Computed values

Crystal & Symmetry & Method & Average DOS within approximately ±0.2 eV of the Fermi level [states/eV per atom] & Largest single-site spin moment (m$_{max}$) [Bohr magnetons] \\
\hline
MoS$_2$Se$_4$Sn$_2$ & No. 12 & HSE06 & 0.033 & 1.792 \\